Computed values

Sn2S3Se (P3m1) | MACE-MPA-0+D3(BJ) (machine-learned potential) | bulk modulus: 38 GPa
Mg6HgTe7 (magnesium mercury telluride) (R3m) | PET-OMAD-S (machine-learned potential) | bulk modulus: 40 GPa
NiBe (Pm-3m) | DFT (r2SCAN) (remark: doubtful) | bulk modulus: 197 GPa
ZnTeO4 (Pnma) | MACE-MPA-0 (machine-learned potential) | bulk modulus: 48 GPa